fluorinated m-HfO2(-111) at a coverage of 18.3 F atoms nm⁻², C atom (bonded to O and 2 C; one of 2 alike) of intact adsorbed acetylacetone (enol), surface coverage 0.76 nm⁻² | r²SCAN ΔSCF on r²SCAN+rVV10 geometries (remark: not checked against measurements; the surface is metastable, as it has a lower form; a bond of the surface opens) | C 1s core-electron binding energy shift (ΔCEBE) relative to C attached to O and 2 C in gas-phase 2,4-pentanedione, with bond lengths to heavy atoms of 1.25, 1.43 and 1.50 Å: 1.97 eV | initial-state part of the C 1s shift (relative to C bonded to O and 2 C in gaseous Hacac, 1.25, 1.43 and 1.50 Å from its heavy neighbours): 3.25 eV | final-state (screening) part of the C 1s shift (relative to C bonded to O and 2 C in gaseous Hacac, 1.25, 1.43 and 1.50 Å from its heavy neighbours): -1.28 eV
Mo(110)-(2×1) with 0.5 ML of O in threefold hollow sites, C atom (in C8H8O2Ru; bonded to O and Ru) of reacted tricarbonyl(1,3-cyclohexadiene)ruthenium (split into C8H8O2Ru (on Mo and O) and CO (on Mo)), surface coverage 0.89 nm⁻² | r²SCAN ΔSCF on r²SCAN+rVV10 geometries (remark: not checked against measurements; other products may be lower) | core-level C 1s binding-energy shift (relative to C bonded to O and Ru in gaseous Ru(chd)(CO)3, after adding the adsorbate-free surface's work function): -2.08 eV | initial-state part of the C 1s shift (relative to C bonded to O and Ru in gaseous Ru(chd)(CO)3, after adding the adsorbate-free surface's work function): 0.26 eV | final-state (screening) part of the C 1s shift (relative to C bonded to O and Ru in gaseous Ru(chd)(CO)3, after adding the adsorbate-free surface's work function): -2.34 eV
bare TiN(100), C atom (in C5H2F5O2; bonded to 2 C and O; one of 2 alike) of reacted hexafluoroacetylacetone (enol) (split into C5H2F5O2 (on Ti) and F (on Ti)), coverage 0.86 per nm² | RPBE ΔSCF on r²SCAN+rVV10 geometries (remark: not checked against measurements; other products may be lower) | core-level C 1s binding-energy shift (relative to C bonded to O and 2 C in gaseous Hhfac, 1.31, 1.36 and 1.52 Å from its heavy neighbours, after adding the adsorbate-free surface's work function): -4.51 eV
clean (110) surface of tungsten, C atom (bonded to H and 2 C, and to 2 W of the surface; one of 2 alike) of intact adsorbed aniline, surface coverage 0.88 nm⁻² | r²SCAN ΔSCF on r²SCAN+rVV10 geometries (remark: not checked against measurements) | C 1s XPS chemical shift, vacuum-referenced by adding the adsorbate-free surface's work function, with respect to C bound to H and 2 C in gas-phase aniline (1.39 and 1.39 Å from its heavy neighbours): -0.57 eV | initial-state part of the C 1s shift (relative to C bonded to H and 2 C in gaseous aniline, 1.39 and 1.39 Å from its heavy neighbours, after adding the adsorbate-free surface's work function): 2.31 eV | final-state (screening) part of the C 1s shift (relative to C bonded to H and 2 C in gaseous aniline, 1.39 and 1.39 Å from its heavy neighbours, after adding the adsorbate-free surface's work function): -2.88 eV
SiO2(0001) (α-quartz, 9.7 geminal silanols/nm²), C atom (in a molecule with no bond to the surface; bonded to 3 H and N; one of 2 alike) of intact adsorbed HNMe2, surface coverage 0.70 nm⁻² | r²SCAN ΔSCF on r²SCAN+rVV10 geometries (remark: not checked against measurements) | core-level C 1s binding-energy shift (relative to C bonded to 3 H and N in gaseous HNMe2): 0.95 eV | initial-state part of the C 1s shift (relative to C bonded to 3 H and N in gaseous HNMe2): 1.76 eV | final-state (screening) part of the C 1s shift (relative to C bonded to 3 H and N in gaseous HNMe2): -0.81 eV
clean (0001) surface of ruthenium, C atom (in C6H5S; bonded to H and 2 C, and to Ru of the surface; C-C 1.43 to 1.44 Å, C-surface Ru 2.55 Å; one of 2 alike) of reacted PhSH (split into C6H5S (on Ru) and H (on Ru)), surface coverage 0.99 nm⁻² | RPBE ΔSCF on r²SCAN+rVV10 geometries (remark: not checked against measurements; other products may be lower) | core-level C 1s binding-energy shift (relative to C bonded to H and 2 C in gaseous PhSH, 1.39 and 1.39 Å from its heavy neighbours, after adding the adsorbate-free surface's work function): -0.64 eV
bare Cu(111), C atom (bonded to 2 H, C and Ga; one of 3 alike) of intact adsorbed GaEt3, coverage 1.14 per nm² | RPBE ΔSCF on r²SCAN+rVV10 geometries (remark: not checked against measurements) | core-level C 1s binding-energy shift (relative to C bonded to 2 H, C and Ga in gaseous GaEt3, after adding the adsorbate-free surface's work function): -1.78 eV
β-Si3N4, carbon in an interstitial position (C_{i}), charge -2, on the N site with 3 Si at 1.73 to 1.74 Å, atom: C with 1 N at 1.50 Å and 3 Si at 1.80 to 1.83 Å, part of the defect | r²SCAN ΔSCF (remark: such values missed their lab check) | C 1s XPS chemical shift vs. C on the Si site (q = 0): -7.16 eV | initial-state contribution to the C 1s core-level shift relative to substitutional C on the Si site in charge state 0: -7.06 eV | C 1s XPS shift due to final-state effects (referenced to carbon substituting for silicon in the 0 charge state): -0.10 eV